DFT results

HfZr4N5 (I4/m) by MACE-MPA-0 (machine-learned potential) → formation energy per atom -1.76 eV per atom
CuPt-ordered Ga2AsSb (R3m) by rSCAN (remark: doubtful: it includes the strain energy of another functional's geometry) → formation energy per atom -0.30 eV per atom
Cd$_4$HgTe$_5$ (I$\bar{4}$, No. 82) by GGA-PBEsol → formation energy per atom -0.33 eV per atom
Li$_4$CaZnSn$_2$ (R$\bar{3}$m, No. 166) by MACE-MPA-0 (machine-learned potential) → formation energy per atom -0.37 eV per atom
PbSi$_2$C$_3$ (P3m1, No. 156) by GGA-PBEsol (remark: doubtful: it includes the strain energy of another functional's geometry) → formation energy per atom 0.53 eV per atom
PtAuPd$_2$Zn$_4$ (Pmmm, No. 47) by GGA-PBE → formation energy per atom -0.51 eV per atom
InGaSb$_2$ (P3m1, No. 156) by LDA → formation energy per atom -0.10 eV per atom
Cs$_2$ZrF$_4$I$_2$ (P4/mmm, No. 123) by r²SCAN → formation energy per atom -2.54 eV per atom